{"compound": "thermal ALD of Ti5Si3 on Si/Ti-terminated Ti5Si3(0001) from Ti(CH3CH(CH3)O)4, then SiH3CH3", "system": "doses: 10 Pa for 2 s then 100 Pa for 10 s, with 5 s purges", "method": "a mean-field microkinetic model on rev-vdW-DF2 (worse than guessing on published processes)", "remark": "this model missed its lab check; the model has no sink for the precursor's carbon, so any that stays limits growth; saturation is unsure, as dense layers rebuild the surface; no growth of Ti5Si3, with solid TiO favoured; that may be false, as this functional puts deposition too far uphill", "net Si growth per cycle (100 °C) [atoms/nm²]": 0.00, "net Ti growth per cycle (100 °C) [atoms/nm²]": 0.00, "net Si growth per cycle (200 °C) [atoms/nm²]": 0.019, "net Ti growth per cycle (200 °C) [atoms/nm²]": 0.00}
{"compound": "thermal ALD of TaSi2 on Si-terminated TaSi2(10-12) from TaH3Cp2, then SiH2Cl2", "system": "doses: 10 Pa for 2 s then 100 Pa for 10 s, with 5 s purges", "method": "a mean-field microkinetic model on r2SCAN+rVV10//rev-vdW-DF2 (worse than guessing on published processes)", "remark": "this model missed its lab check; the model has no sink for the precursor's carbon, so any that stays limits growth; some by-products' volatility is assumed; saturation is unsure, as dense layers rebuild the surface; no growth of TaSi2, with solid SiC favoured; that may be false, as this functional puts deposition too far uphill", "net Si growth per cycle (100 °C) [atoms/nm²]": 0.00, "net Ta growth per cycle (100 °C) [atoms/nm²]": 0.00, "net Si growth per cycle (200 °C) [atoms/nm²]": 0.00, "net Ta growth per cycle (200 °C) [atoms/nm²]": 0.00, "net Si growth per cycle (300 °C) [atoms/nm²]": 0.00, "net Ta growth per cycle (300 °C) [atoms/nm²]": 0.00}